DD-PBE0 on HSE06 geometries run on baddeleyite-type HfO2, Sc incorporated on the Hf sublattice paired with Al incorporated on the Hf sublattice (Sc_Hf–Al_Hf), charge -1, spin 1/2, about C1 symmetry, nucleus: Hf with 7 O at 2.03 to 2.29 Å, 2.12 Å from the atom with the most spin (remark: this charge is never the stable one; the isotropic part lacks core polarization) finished: isotropic ¹⁷⁷Hf hyperfine coupling a = -22.5 MHz, axial ¹⁷⁷Hf hyperfine coupling b (A∥ = a + 2b) = 0.74 MHz